Computed values

Within r²SCAN-D4//ωB97X-D3(BJ), the gas-phase dissociative electron attachment e⁻ + SnH2Me2 → SnH2Me⁻ + CH3 (remark: not checked against measurements) is found to have a thermochemical threshold energy at 0 K of 1.00 eV. Within B2GP-PLYP-D3(BJ)//ωB97X-D3(BJ), the gas-phase ion-pair formation e⁻ + CH2=CF → CF⁺ + CH2⁻ + e⁻ (parent molecule: 1-fluorovinyl radical) (remark: not checked against measurements) is found to have a thermochemical threshold energy at 0 K of 13.98 eV. Within r²SCAN-D4//ωB97X-D3(BJ), the gas-phase dissociative electron attachment e⁻ + Ph → C6H4 (SMILES c1ccccc#1) + H⁻ (parent molecule: phenyl radical) (remark: not checked against measurements) is found to have a thermochemical threshold energy at 0 K of 3.11 eV. Within PBE0-D3(BJ)//ωB97X-D3(BJ), the reaction Si(O)H(OH)(g) + e⁻ → SiO(OH)⁺(g) + H⁻(g) + e⁻ (remark: not checked against measurements) is found to have a thermochemical threshold energy at 0 K of 12.26 eV. Within r²SCAN-D4//ωB97X-D3(BJ), the Nb(SH)2⁺ + SH⁻ channel in the electron-impact ion-pair dissociation of gas-phase Nb(SH)3 (remark: not checked against measurements; the neutral has a lower form) is found to have a thermochemical threshold energy at 0 K of 8.60 eV. the gas-phase dissociative electron attachment e⁻ + Si(CH2tBu)Cl3 → Si(CH2tBu)Cl2 + Cl⁻ was studied in ωB97M-V//ωB97X-D3(BJ) (remark: not checked against measurements), where its thermochemical threshold energy at 0 K equals 1.24 eV. neutral loss of CO on electron ionization of gaseous Ni(CO)4 (products: Ni(CO)3⁺ + CO + 2 e⁻) was studied in PBE0-D3(BJ)//ωB97X-D3(BJ) (remark: not checked against measurements; the double hybrid and the other functionals disagree), where its thermochemical threshold energy at 0 K equals 8.99 eV. the gas-phase dissociative electron attachment e⁻ + RhCp(cod) → Rh(cod)⁻ + Cp (cod: 1,5-cyclooctadiene) was studied in B2GP-PLYP-D3(BJ)//ωB97X-D3(BJ) (remark: not checked against measurements; a ground state's spin is unsure), where its thermochemical threshold energy at 0 K equals 4.01 eV. dissociative electron attachment to gas-phase LaCl producing La⁻ and Cl was studied in B2GP-PLYP-D3(BJ)//ωB97X-D3(BJ) (remark: not checked against measurements; a ground state's spin is unsure; an atom's spin-orbit lowering may be too small), where its thermochemical threshold energy at 0 K equals 4.87 eV. the gas-phase dissociative electron attachment e⁻ + SiOClBr → SiClBr + O⁻ was studied in r²SCAN-D4//ωB97X-D3(BJ) (remark: not checked against measurements), where its thermochemical threshold energy at 0 K equals 4.12 eV. Within r²SCAN-D4//ωB97X-D3(BJ), the gas-phase dissociative electron attachment e⁻ + BMe2(SiCl3) → BMe2⁻ + SiCl3 (remark: not checked against measurements) is found to have a thermochemical threshold energy at 0 K of 3.66 eV. Within B2GP-PLYP-D3(BJ)//ωB97X-D3(BJ), the gas-phase dissociative electron attachment e⁻ + Zn(allyl)Me → Zn(allyl) + CH3⁻ (remark: not checked against measurements) is found to have a thermochemical threshold energy at 0 K of 3.00 eV.